First-principles data

An oxygen-for-nitrogen substitution (ON) in antiperovskite Ni3ZnN (1 out of 8) was studied in PBEsol, where its electronic density of states near the Fermi level (within about 0.4 eV) equals 0.705 states/eV per atom.
Within HSE06, a (010) slab of In3Ga2P4Sb (Cm) (8.2 Å thick) is found to have a computed minimum direct energy gap of 1.844 eV.
Within HSE06, As substituting for Ge (site 2 of 3) in Y2CuNi3Ge4 (P-4m2) (1 in 12) is found to have an electronic density of states near the Fermi level (within about 0.4 eV) of 0.324 states/eV per atom.
Within PBEsol, a neutral Sr vacancy in CsSr2Nb3O10 (P4/mmm) (32-atom cell) (remark: doubtful: the moment doesn't fit the electron count, so bands are partly filled on this k-mesh) is found to have a total spin magnetic moment of the cell of 0.710 μ_B and a maximum local spin moment of 0.080 μ_B.
Within r²SCAN, a neutral Sn-on-Se antisite (site 1 of 2) in Sn5GeSe6 (C2/m) (36-atom cell) (remark: doubtful: the cell's symmetry or starting geometry may have kept it from a lower structure) is found to have an average displacement of first-nearest-neighbor atoms away from the defect site of -0.012 Å and a maximum displacement of a host atom from its unrelaxed position of 0.282 Å.
A (11-20) slab of KIrSe2 (R-3m) (11.6 Å thick) was studied in r²SCAN+SOC, where its computed VBM–CBM gap equals 0.48 eV.
MgScGa (Pnma) was studied in PBEsol, where its mean atomic volume equals 19.6 Å³ per atom.
A sulfur-for-oxygen substitution (SO) (5-fold site) in Sr2CrNbO6 (C2/m) (1 out of 18) was studied in r²SCAN (remark: not the ground state), where its total spin magnetic moment of the cell equals 9 μ_B and its maximum local spin moment equals 2.512 μ_B.
Within PBEsol, a (110) slab of MnRh5In4 (P4/mmm) (6.7 Å thick) is found to have a work function of 4.67 eV.
Within r²SCAN, YbCu2 (P63/mmc) (remark: doubtful: the average over energy may be far from the value at the Fermi level itself, and can even change the other way) is found to have an electronic density of states near the Fermi level (within about 0.4 eV) of 2.757 states/eV per atom.
Within SCAN+rVV10, Si substituting for S in PtS (P42/mmc) (1 in 16) is found to have a total spin magnetic moment of the cell of 1.946 μ_B and a maximum local spin moment of 0.152 μ_B.
Fe3Ni2 (Pmna) was studied in PET-OMat-S (machine-learned potential), where its mean atomic volume equals 11.4 Å³ per atom.